Relaxed structures from a DFT study of the reaction Al-O-H* + ZrCl4 → Al-O-ZrCl3* + HCl (next cycle's ligand exchange; following O-H* + AlMe3 → O-AlMe2* + CH4 and then O-AlMe2* + H2O → O-AlMe(OH)* + CH4 and then O-AlMe(OH)* + H2O → O-Al(OH)2* + CH4; the grafted Al is bonded to one O and one OH of the surface) on α-cristobalite SiO2(101) with 4.9 single silanols per nm²

They can include metastable forms, forms that only their symmetry keeps from distorting, and reference structures, such as a clean host or a free molecule. Many lattices were held, and may come from another functional. Learned potentials proposed many of the starting structures, and made any amorphous part.

A slab (1 Al, 3 Cl, 16 H, 66 O, 32 Si and 1 Zr atoms), relaxed in r2SCAN+rVV10 with the first 40 atoms held:
119
Lattice="12.8567 0 0 -2.0524 12.6918 0 0 0 27.5" pbc="T T F"
H 7.08 2.814 6
H 3.353 5.987 6
H -0.375 9.16 6
H 8.755 12.333 6
H 1.73 0.184 6.474
H 10.859 3.357 6.474
H 7.132 6.53 6.474
H 3.405 9.703 6.474
O 5.86 1.102 7.332
O 2.133 4.275 7.332
O 11.262 7.448 7.332
O 7.535 10.621 7.332
Si 6.589 2.542 7.355
Si 2.862 5.715 7.355
Si -0.866 8.888 7.355
Si 8.264 12.061 7.355
Si 2.254 0.294 7.843
O 9.266 0.518 7.774
Si 11.383 3.467 7.843
O 5.539 3.691 7.774
Si 7.656 6.64 7.843
O 1.812 6.864 7.774
Si 3.929 9.813 7.843
O 10.942 10.037 7.774
O 0 2.816 7.898
O 9.129 5.989 7.898
O 5.402 9.162 7.898
O 1.675 12.335 7.898
Si 5.232 0.017 8.345
O 2.383 1.84 8.29
Si 1.505 3.19 8.345
O 11.512 5.013 8.29
Si 10.634 6.363 8.345
O 7.785 8.186 8.29
Si 6.907 9.536 8.345
O 4.058 11.358 8.29
O 7.806 2.577 8.414
O 4.078 5.75 8.414
O 0.351 8.923 8.414
O 9.48 12.096 8.414
Si 1.654 8.065 8.845
Si 9.107 1.719 8.853
O 10.407 2.676 8.866
Si 5.375 4.89 8.852
O 6.677 5.851 8.868
O 2.956 9.023 8.866
Si 10.783 11.237 8.852
O -0.775 12.196 8.864
O 5.245 0.713 9.8
O 1.516 3.833 9.826
O 10.643 6.993 9.832
O 6.893 10.171 9.832
O 5.163 4.31 10.345
O 1.496 7.454 10.329
O 10.611 10.632 10.339
O 8.94 1.122 10.35
Si 4.549 0.458 11.23
O 1.759 11.715 11.153
O 0.067 2.221 11.294
Si 0.87 3.627 11.291
O 9.174 5.372 11.29
Si 9.986 6.771 11.289
Si 6.307 9.953 11.31
O 5.542 8.524 11.383
O 3.536 1.639 11.627
O -0.119 4.858 11.628
O 8.993 8.008 11.614
O 5.262 11.135 11.686
Si 9.459 1.369 11.87
Si 5.677 4.466 11.872
Si 1.969 7.721 11.852
Si -1.711 10.879 11.852
O 7.147 3.834 12.045
O 10.908 0.728 12.139
O 3.433 7.077 12.138
O 2.153 9.292 12.142
O -0.245 10.251 12.084
O 9.563 2.936 12.208
O -1.593 12.454 12.158
O 5.751 0.486 12.329
O 5.812 6.038 12.262
Si 1.303 10.663 12.316
Si 12.462 1.114 12.392
O 2.043 3.646 12.403
Si 8.666 4.273 12.375
O 11.141 6.775 12.414
Si 4.976 7.395 12.388
O 7.502 10.021 12.389
Si 5.031 12.373 12.69
O 8.381 0.606 12.834
Si 3.333 2.753 12.806
O 4.645 3.708 12.85
Si -0.353 5.984 12.774
O 0.89 7.016 12.811
Si 8.827 9.144 12.752
O 10.098 10.133 12.839
O 1.656 11.32 13.719
O -0.175 1.672 13.893
O 8.733 4.853 13.88
O 5.253 8.008 13.938
H 6.187 8.29 14.04
O 8.536 8.362 14.145
H 0.74 1.725 14.21
O 2.963 2.093 14.224
H 9.585 5.109 14.25
O -0.635 5.343 14.233
O 4.605 11.759 14.194
H 3.564 1.496 14.735
H 0.093 4.957 14.726
H 5.294 11.251 14.708
H 8.413 8.887 14.945
Al 2.842 11.566 14.924
Cl 2.856 6.731 15.398
O 4.529 0.387 15.65
Cl 6.391 9.972 15.844
O 3.2 10.105 15.802
Zr 4.259 8.574 15.962
H 4.995 0.783 16.386
Cl 4.601 8.088 18.235

A slab (1 Al, 3 Cl, 16 H, 66 O, 32 Si and 1 Zr atoms), relaxed in r2SCAN+rVV10 with the first 40 atoms held:
119
Lattice="12.8567 0 0 -2.0524 12.6918 0 0 0 27.5" pbc="T T F"
H 7.08 2.814 6
H 3.353 5.987 6
H -0.375 9.16 6
H 8.755 12.333 6
H 1.73 0.184 6.474
H 10.859 3.357 6.474
H 7.132 6.53 6.474
H 3.405 9.703 6.474
O 5.86 1.102 7.332
O 2.133 4.275 7.332
O 11.262 7.448 7.332
O 7.535 10.621 7.332
Si 6.589 2.542 7.355
Si 2.862 5.715 7.355
Si -0.866 8.888 7.355
Si 8.264 12.061 7.355
Si 2.254 0.294 7.843
O 9.266 0.518 7.774
Si 11.383 3.467 7.843
O 5.539 3.691 7.774
Si 7.656 6.64 7.843
O 1.812 6.864 7.774
Si 3.929 9.813 7.843
O 10.942 10.037 7.774
O 0 2.816 7.898
O 9.129 5.989 7.898
O 5.402 9.162 7.898
O 1.675 12.335 7.898
Si 5.232 0.017 8.345
O 2.383 1.84 8.29
Si 1.505 3.19 8.345
O 11.512 5.013 8.29
Si 10.634 6.363 8.345
O 7.785 8.186 8.29
Si 6.907 9.536 8.345
O 4.058 11.358 8.29
O 7.806 2.577 8.414
O 4.078 5.75 8.414
O 0.351 8.923 8.414
O 9.48 12.096 8.414
Si 1.645 8.064 8.844
Si 9.106 1.718 8.86
O 10.408 2.672 8.868
Si 5.377 4.895 8.86
O 6.683 5.847 8.865
O 2.955 9.013 8.868
Si 10.781 11.237 8.852
O -0.775 12.195 8.864
O 5.249 0.679 9.818
O 1.526 3.821 9.829
O 10.652 6.994 9.829
O 6.973 10.161 9.83
O 1.389 7.464 10.317
O 10.589 10.648 10.341
O 8.919 1.147 10.371
O 5.181 4.37 10.377
O 1.763 11.644 11.148
Si 4.557 0.386 11.244
O 0.069 2.144 11.235
O 5.552 8.444 11.221
Si 0.865 3.556 11.274
O 9.258 5.288 11.259
Si 10.013 6.726 11.283
Si 6.342 9.854 11.273
O -0.154 4.759 11.625
O 8.974 7.911 11.641
O 5.277 11.037 11.599
O 3.563 1.578 11.656
Si 1.924 7.656 11.827
Si 9.403 1.326 11.912
Si 5.648 4.536 11.922
O 3.401 7.012 11.95
Si 11.1 10.848 11.867
O 7.132 3.939 12.124
O -0.284 10.227 12.071
O 10.876 0.73 12.16
O 2.083 9.216 12.208
O -1.644 12.415 12.238
O 9.464 2.876 12.346
Si 4.9 7.461 12.331
Si 1.264 10.614 12.319
O 5.758 0.369 12.352
Si 12.436 1.097 12.382
O 2.021 3.562 12.401
Si 8.677 4.287 12.402
O 5.739 6.084 12.403
O 11.183 6.76 12.397
O 7.468 9.886 12.424
Si 5.026 12.211 12.655
O 8.353 0.475 12.843
Si 3.339 2.713 12.808
O 4.623 3.701 12.847
Si -0.362 5.893 12.767
O 0.924 6.874 12.826
Si 8.816 9.044 12.799
O 10.055 10.078 12.823
O 4.97 8.339 13.716
O 1.605 11.307 13.711
O -0.174 1.765 13.845
O 8.856 4.997 13.858
H 4.898 10.453 14.106
O 4.572 11.38 14.077
H 0.732 1.707 14.186
O 2.995 2.064 14.24
H 9.757 5.034 14.209
O -0.693 5.203 14.203
H 8.465 7.436 14.304
O 8.681 8.373 14.26
H -0.282 4.353 14.393
H 4.575 7.911 14.493
H 3.655 1.502 14.715
Al 2.839 11.535 14.873
O 4.79 0.452 15.465
Cl -0.228 8.795 15.535
Cl 3.088 6.745 15.753
O 2.89 10.173 15.955
H 5.238 0.788 16.24
Zr 1.9 8.673 16.508
Cl 1.759 8.694 18.851

A slab (1 Al, 3 Cl, 16 H, 66 O, 32 Si and 1 Zr atoms), relaxed in r2SCAN+rVV10 with the first 40 atoms held:
119
Lattice="12.8567 0 0 -2.0524 12.6918 0 0 0 27.5" pbc="T T F"
H 7.08 2.814 6
H 3.353 5.987 6
H -0.375 9.16 6
H 8.755 12.333 6
H 1.73 0.184 6.474
H 10.859 3.357 6.474
H 7.132 6.53 6.474
H 3.405 9.703 6.474
O 5.86 1.102 7.332
O 2.133 4.275 7.332
O 11.262 7.448 7.332
O 7.535 10.621 7.332
Si 6.589 2.542 7.355
Si 2.862 5.715 7.355
Si -0.866 8.888 7.355
Si 8.264 12.061 7.355
Si 2.254 0.294 7.843
O 9.266 0.518 7.774
Si 11.383 3.467 7.843
O 5.539 3.691 7.774
Si 7.656 6.64 7.843
O 1.812 6.864 7.774
Si 3.929 9.813 7.843
O 10.942 10.037 7.774
O 0 2.816 7.898
O 9.129 5.989 7.898
O 5.402 9.162 7.898
O 1.675 12.335 7.898
Si 5.232 0.017 8.345
O 2.383 1.84 8.29
Si 1.505 3.19 8.345
O 11.512 5.013 8.29
Si 10.634 6.363 8.345
O 7.785 8.186 8.29
Si 6.907 9.536 8.345
O 4.058 11.358 8.29
O 7.806 2.577 8.414
O 4.078 5.75 8.414
O 0.351 8.923 8.414
O 9.48 12.096 8.414
Si 5.38 4.896 8.847
Si 1.648 8.061 8.848
Si 9.105 1.719 8.852
O 10.41 2.671 8.868
O 6.682 5.85 8.865
O 2.95 9.02 8.866
Si 10.784 11.238 8.856
O -0.776 12.202 8.864
O 5.234 0.682 9.82
O 1.533 3.817 9.832
O 10.633 7.004 9.827
O 6.93 10.177 9.826
O 5.193 4.318 10.341
O 1.441 7.422 10.314
O 8.905 1.139 10.352
O 10.632 10.665 10.359
O 1.723 11.706 11.209
Si 4.56 0.42 11.258
O 0.053 2.192 11.27
Si 0.856 3.598 11.275
O 9.252 5.344 11.306
Si 10.004 6.779 11.298
O 5.478 8.52 11.26
Si 6.291 9.913 11.28
O -0.14 4.817 11.609
O 5.262 11.127 11.623
O 3.576 1.636 11.666
O 8.982 7.98 11.651
Si 1.966 7.653 11.828
Si 9.427 1.35 11.872
Si 5.721 4.558 11.855
Si -1.732 10.869 11.894
O 3.432 7.011 12.042
O 10.883 0.693 12.086
O 7.167 3.887 12.065
O 2.117 9.232 12.107
O 5.857 6.118 12.224
O -0.265 10.255 12.155
O 9.547 2.905 12.26
Si 1.302 10.609 12.347
O -1.627 12.443 12.266
O 5.748 0.425 12.367
Si 12.42 1.108 12.37
O 2.018 3.601 12.409
Si 8.697 4.279 12.403
O 11.197 6.823 12.389
Si 4.954 7.452 12.375
O 7.449 9.958 12.401
Si 3.393 2.831 12.737
Si 5.039 12.314 12.676
O 8.379 0.558 12.841
O 4.635 3.827 12.809
Si -0.358 5.944 12.761
O 0.931 6.923 12.834
Si 8.789 9.119 12.799
O 10.059 10.116 12.841
O -0.186 1.837 13.806
O 5.194 8.062 13.845
O 1.738 11.198 13.765
O 8.797 4.892 13.893
H 9.668 5.107 14.248
O -0.687 5.234 14.183
O 4.665 11.587 14.161
O 3.176 2.189 14.26
H -0.334 4.352 14.346
O 8.624 8.502 14.281
H 2.245 1.936 14.439
H 4.508 8.525 14.386
H 7.816 8.011 14.466
H -0.035 1.306 14.603
H 5.37 11.057 14.564
Al 2.981 11.087 14.943
Cl 6.066 2.365 15.24
O 3.557 9.514 15.375
H 3.249 9.033 16.144
Zr 4.12 1.352 16.207
O 2.675 12.267 16.155
Cl 1.651 0.916 16.313
Cl 4.306 2.176 18.399

A slab (1 Al, 3 Cl, 16 H, 66 O, 32 Si and 1 Zr atoms), relaxed in r2SCAN+rVV10 with the first 40 atoms held:
119
Lattice="12.8567 0 0 -2.0524 12.6918 0 0 0 27.5" pbc="T T F"
H 7.08 2.814 6
H 3.353 5.987 6
H -0.375 9.16 6
H 8.755 12.333 6
H 1.73 0.184 6.474
H 10.859 3.357 6.474
H 7.132 6.53 6.474
H 3.405 9.703 6.474
O 5.86 1.102 7.332
O 2.133 4.275 7.332
O 11.262 7.448 7.332
O 7.535 10.621 7.332
Si 6.589 2.542 7.355
Si 2.862 5.715 7.355
Si -0.866 8.888 7.355
Si 8.264 12.061 7.355
Si 2.254 0.294 7.843
O 9.266 0.518 7.774
Si 11.383 3.467 7.843
O 5.539 3.691 7.774
Si 7.656 6.64 7.843
O 1.812 6.864 7.774
Si 3.929 9.813 7.843
O 10.942 10.037 7.774
O 0 2.816 7.898
O 9.129 5.989 7.898
O 5.402 9.162 7.898
O 1.675 12.335 7.898
Si 5.232 0.017 8.345
O 2.383 1.84 8.29
Si 1.505 3.19 8.345
O 11.512 5.013 8.29
Si 10.634 6.363 8.345
O 7.785 8.186 8.29
Si 6.907 9.536 8.345
O 4.058 11.358 8.29
O 7.806 2.577 8.414
O 4.078 5.75 8.414
O 0.351 8.923 8.414
O 9.48 12.096 8.414
Si 1.645 8.066 8.837
Si 9.108 1.723 8.857
O 10.41 2.675 8.867
Si 5.374 4.891 8.851
O 6.676 5.852 8.869
O 2.959 9.012 8.869
Si 10.786 11.236 8.856
O -0.773 12.197 8.864
O 5.263 0.72 9.796
O 1.527 3.847 9.817
O 10.711 6.999 9.819
O 6.866 10.075 9.876
O 5.166 4.316 10.347
O 1.392 7.465 10.308
O 8.94 1.17 10.374
O 10.631 10.652 10.355
Si 4.6 0.441 11.235
O 1.877 11.666 11.16
O 0.143 2.183 11.278
Si 0.909 3.61 11.289
O 9.213 5.403 11.262
Si 10.07 6.778 11.275
Si 6.384 9.951 11.408
O 3.558 1.59 11.646
O -0.114 4.805 11.649
O 9.089 8.027 11.565
O 5.576 8.579 11.712
O 5.376 11.179 11.732
Si 1.971 7.666 11.796
Si 9.486 1.418 11.886
Si 5.705 4.457 11.865
O 3.441 6.973 11.867
Si -1.653 10.872 11.862
O 7.191 3.853 11.995
O -0.171 10.264 12.044
O 10.934 0.759 12.111
O 2.199 9.222 12.155
O -1.575 12.441 12.214
O 5.81 0.512 12.323
O 9.594 2.979 12.268
O 5.819 6.022 12.307
Si 1.383 10.619 12.311
Si 12.49 1.115 12.391
O 2.106 3.644 12.37
Si 8.7 4.323 12.358
O 11.218 6.762 12.407
Si 4.898 7.33 12.441
O 7.645 10.048 12.404
Si 5.091 12.417 12.713
Si 3.368 2.732 12.801
O 4.7 3.666 12.848
Si -0.296 5.937 12.805
O 0.973 6.945 12.829
Si 8.929 9.111 12.753
O 8.422 0.671 12.877
O 10.214 10.079 12.866
O 1.728 11.272 13.72
O -0.201 1.723 13.88
O 8.863 4.92 13.855
H 8.759 5.869 14.006
O 4.666 7.631 14.079
O 8.699 8.224 14.094
H 0.699 1.837 14.219
O 2.982 2.102 14.226
O 4.642 11.806 14.213
O -0.397 5.314 14.286
H 4.013 6.953 14.39
H 11.768 4.672 14.467
H 3.58 1.509 14.746
H 5.311 11.229 14.672
H 8.217 8.635 14.823
Al 2.884 11.607 14.929
O 4.544 0.427 15.639
Cl 6.431 9.802 15.574
O 3.263 10.202 15.889
Cl 2.796 6.766 16.083
Zr 4.29 8.678 16.17
H 4.97 0.802 16.409
Cl 4.792 8.566 18.458
